Simulation summary

Crystal & System & Functional & Remark & ⟨ICOHP⟩ of Br–Si bonds, added Br bound to 1 Si [eV] & Average Br–Si ICOBI of added Br atoms coordinated to 1 Si \\
\hline
initially bare NiSi(010), in the setting Pnma, whose b is the shortest axis, after adsorbing 3.5 Br per nm² & 1.13 nm² cell & r2SCAN+rVV10 & a rebuilt layer, which a real surface needn't reach; from a provisional projection; the starting surface has a lower form & -6.04 & 0.86 \\
initially bare Si0.5Ge0.5(100), with buckled dimers (p(2×2)), after adsorbing 9.8 Br per nm² & cell area 1.23 nm² & r2SCAN+rVV10 & a rebuilt layer, which a real surface needn't reach; from a provisional projection; one random arrangement of the alloy & -6.40 & 0.92 \\